| Crystal | Space group | Case | Method | Remark | Result |
|---|---|---|---|---|---|
| hexagonal copper germanide | P-6m2 | -0.75% equibiaxial strain in (0001) | GGA-PBEsol | doubtful | elastic strain energy 1.052 meV per atom |
| Tl2ClI | Amm2 | -2.4% biaxial strain in the (001) plane, other dimensions held | optB88-vdW | - | elastic strain energy 7.601 meV per atom; ⟨σ<sub>∥</sub>⟩ (tension positive) -1.446 GPa |
| trigonal SrMg<sub>2</sub>Bi<sub>2</sub> | P-3m1 | uniaxial strain ∥ [11-20]: +2.4% | LDA | - | elastic strain energy 3.344 meV per atom; tension-positive uniaxial stress 1.463 GPa |
| cubic Ag<sub>3</sub>CdNiSe<sub>4</sub> | P-43m | uniaxial strain ∥ [001]: +1% | PET-OMat-S (machine-learned potential) | - | elastic strain energy 0.091 meV per atom; tension-positive uniaxial stress 0.100 GPa |